Calculated properties

LAK on r2SCAN geometries predicts that an O atom (bonded to 2 Ga and 1 Zn at 1.80 to 1.92 Å) in amorphous InGaZnO$_{4}$ (a-InGaZnO$_{4}$) (non-defective cell, melt-quench realization 8) (remark: such values missed their lab check; a learned potential made the glass) has a ¹⁷O quadrupolar coupling constant C_Q of 3.98 MHz.